Simulation summary

Q: What does DFT (LDA) give for Au3BiSe4 (space group I-42m) (on the lattice of Ag3BiSe4)?
A: The average DOS within approximately ±0.2 eV of the Fermi level is 0.662 states/eV per atom.